First-principles data

GaIn₂As₂Sb(010) [Imm2], slab thickness = 19.6 Å | PBEsol+D3(BJ) (remark: doubtful: it includes the strain energy of another functional's geometry) | surface energy 0.80 J/m²
TiZrHf₂N₄ [Pmmm], N-site O (O_N) (next to 4 Hf and 2 Ti), 1 in every 16 substituted | PBEsol | density of states within about 0.4 eV of the Fermi level 0.338 states/eV per atom
BiSbBr₆, 2D sheet | PBE | formation energy -0.81 eV per atom
ZnMgO₂(010) [C2/m], slab thickness = 6.0 Å | HSE06 | electron affinity 3.16 eV
Re₇B₃ [P6₃mc] | PBE | density of states within about 0.4 eV of the Fermi level 0.527 states/eV per atom
GeSb₂Se₂Te₂ [R3m], 2D sheet, 1 ML | rev-vdW-DF2 (remark: doubtful) | ionization potential 5.10 eV
SnTiSrBaO₆ [Pmmm] | LDA | volume 12.6 Å³ per atom
InSc₃N₄(110) [P4/mmm], slab thickness = 6.8 Å | LDA | ionization potential 4.11 eV
copper indium telluride (CuInTe₂) [C2/m] | PET-OMAD-S (machine-learned potential) | bulk modulus 62 GPa [observed: CuInTe2 (chalcopyrite, I-42d): bulk modulus 36 GPa]
gallium telluride (GaTe), 2D sheet | HSE06 | ionization potential 5.65 eV
low quartz (silica), (0001)-oriented surface, slab thickness = 9.1 Å | PBEsol | mean distance to the nearest neighbour 1.593 Å | distance between the film's outermost nuclei 8.159 Å | shortest distance between two atoms 1.521 Å
Ti3VO8 [Cm] | PBE | shear modulus (Hill average) 57.77 GPa | Young's modulus (Hill average) 155.7 GPa | largest spin moment on one atom 0.677 μB | energy of mixing from VO2 and TiO2 in the C2/m structure 27.09 meV/atom | Poisson's ratio (Hill average) 0.348 | longitudinal speed of sound in a polycrystal 8.160 km/s
Al₅In₂AsSb₃P₃ [Cm] | PBE+D3(BJ) (remark: doubtful: it includes the strain energy of another functional's geometry) | energy of mixing from In2Al5AsSb6 and In2Al5AsP6 in the P1 structure 31.61 meV/atom
silver (Ag), (111)-cut slab, ~9 Å thick | r2SCAN | theoretical band gap 0.00 eV
Ta₄K₈Sb₄O₂₃N [P4mm] | LDA | largest spin moment on one atom 0.648 μB
Ta₂AsP(100) [Imm2], slab thickness = 8.4 Å | PBEsol | work function 4.80 eV